Simulation summary

compound, space group, system, functional, remark, result
diamond cubic Si, Fd-3m, "interstitial Li next to interstitial O, charge +1, Cs symmetry, local vibrational mode: the 2nd highest of 4", RPBE at r²SCAN's lattice, -, "harmonic mode frequency ω (64-site supercell, Brillouin zone sampled at one point) 580 cm⁻¹"
alpha-quartz silica, No. 154, "carbon on the silicon site paired with aluminum on the silicon site, charge 0, C1 symmetry, local vibrational mode: the 2nd highest of 2", r2SCAN meta-GGA, "its lab check passed, but had no case like this", harmonic wavenumber 1403 cm⁻¹; harmonic vibrational wavenumber after ¹²C → ¹³C isotopic substitution of the defect's C 1367 cm⁻¹